* Zr5O2N5 (space group C2/m): DFT-r2SCAN ρ 6.45 g cm⁻³, energy relative to competing phases 58 meV per atom, cohesive energy (E_coh) 7.11 eV/atom, DOS(EF) 0.09 per eV per atom
* NdFe4P12 (space group Im-3): r²SCAN+rVV10 ρ 5.23 g cm⁻³, energy relative to competing phases 6 meV per atom, DOS(EF) 0.37 per eV per atom
* K3AuSn4 (space group Pmmn): DFT-r2SCAN ρ 4.51 g cm⁻³, energy relative to competing phases -42 meV per atom, cohesive energy (E_coh) 2.76 eV/atom
* Cu3ScSe3 (space group R-3): r²SCAN+rVV10 ρ 6.17 g cm⁻³, energy relative to competing phases 23 meV per atom, cohesive energy (E_coh) 4.31 eV/atom; vs expt.: Cu3ScSe3 (trigonal, P-3): density 6.5 g/cm³ (X-ray)
* BaIr3Ga2 (space group P6/mmm): DFT-r2SCAN ρ 12.86 g cm⁻³, cohesive energy (E_coh) 5.34 eV/atom, DOS(EF) 0.50 per eV per atom
* HfCoSn (space group P-62m): DFT-r2SCAN ρ 11.44 g cm⁻³, energy relative to competing phases 13 meV per atom, cohesive energy (E_coh) 5.16 eV/atom, DOS(EF) 0.21 per eV per atom
* Rh5Pb3 (space group Pbam): DFT-r2SCAN ρ 13.73 g cm⁻³, energy relative to competing phases 127 meV per atom, cohesive energy (E_coh) 4.45 eV/atom, DOS(EF) 0.61 per eV per atom
* LuScSi (space group I4/mmm): DFT-r2SCAN ρ 6.31 g cm⁻³, energy relative to competing phases 20 meV per atom, cohesive energy (E_coh) 5.01 eV/atom, DOS(EF) 0.62 per eV per atom
* Li3Ca2 (space group R-3m): DFT-r2SCAN ρ 1.11 g cm⁻³, energy relative to competing phases 25 meV per atom, cohesive energy (E_coh) 1.78 eV/atom, DOS(EF) 0.81 per eV per atom
* Ni2ZrGe (space group Pnma): DFT-r2SCAN ρ 8.18 g cm⁻³, energy relative to competing phases 70 meV per atom, cohesive energy (E_coh) 5.32 eV/atom, DOS(EF) 0.48 per eV per atom
* Zr5Ge3 (space group P63/mcm): r²SCAN+rVV10 ρ 7.10 g cm⁻³, energy relative to competing phases -11 meV per atom, cohesive energy (E_coh) 6.16 eV/atom, DOS(EF) 0.41 per eV per atom; vs expt.: density 7.29 g/cm³ (Mn5Si3 type, x-ray density)
* BiInO4 (space group Cmmm): DFT-r2SCAN ρ 8.03 g cm⁻³, energy relative to competing phases 27 meV per atom, cohesive energy (E_coh) 3.97 eV/atom, DOS(EF) 0.01 per eV per atom
* Sr20BiAu7O32 (space group Fmm2), no spin: r²SCANh ρ 7.02 g cm⁻³
* Nb2GaC MAX phase: DFT-r2SCAN ρ 7.69 g cm⁻³, energy relative to competing phases -16 meV per atom, cohesive energy (E_coh) 6.43 eV/atom, DOS(EF) 0.43 per eV per atom; vs expt.: density 7.73 g/cm³
* Y5Mo2O12 (space group C2/m): DFT-r2SCAN ρ 5.50 g cm⁻³, energy relative to competing phases -34 meV per atom, cohesive energy (E_coh) 6.82 eV/atom
* BaPd2PbAs (space group P4/nmm): DFT-r2SCAN ρ 9.01 g cm⁻³, energy relative to competing phases 30 meV per atom, cohesive energy (E_coh) 3.91 eV/atom, DOS(EF) 0.57 per eV per atom